DFT results

When cubic In2PAs [No. 216] (-2.4% equibiaxial strain in (001)) is calculated with GFN1-xTB (tight binding), the energy relative to the unstrained cell is 6.032 meV/atom and the mean in-plane stress, positive in tension is -1.509 GPa. We ran LDA on trigonal GaAlNP [No. 156] (under uniaxial strain of -1.2% in the [11-20] direction) and found that its energy relative to the unstrained cell is 0.974 meV/atom and its uniaxial stress, positive in tension is -1.481 GPa. We ran GGA-PBEsol on rhombohedral Tl3SbS3 [No. 160] (+2.25% axial strain along [11-20] at fixed cross-section) and found that its energy relative to the unstrained cell is 1.513 meV/atom and its uniaxial stress, positive in tension is 0.759 GPa. When orthorhombic AlTaO4 [No. 60] (-0.8% equibiaxial strain in (010)) is calculated with MACE-MPA-0 (machine-learned potential), the energy relative to the unstrained cell is 1.667 meV/atom and the mean in-plane stress, positive in tension is -3.264 GPa. We ran PET-OMAD-S (machine-learned potential) on hexagonal Cu2BiSb [No. 187] (-2% equibiaxial strain in (0001)) and found that its energy relative to the unstrained cell is 6.526 meV/atom and its mean in-plane stress, positive in tension is -2.671 GPa. When rhombohedral MgScGaO4 [No. 160] (under uniaxial strain of +0.5% in the [0001] direction) is calculated with MACE-MPA-0+D3(BJ) (machine-learned potential), the energy relative to the unstrained cell is 0.159 meV/atom and the uniaxial stress, positive in tension is 0.889 GPa. We ran r²SCAN+D3(BJ)-ATM on tetragonal Ba3SnTi2O9 [No. 123] (-0.5% equibiaxial strain in (100)) and found that its energy relative to the unstrained cell is 0.714 meV/atom and its mean in-plane stress, positive in tension is -1.775 GPa. When rock-salt ZnO [No. 225] (under uniaxial strain of +1% in the [110] direction) is calculated with PBEsol+D3, the energy relative to the unstrained cell is 0.924 meV/atom and the uniaxial stress, positive in tension is 1.991 GPa.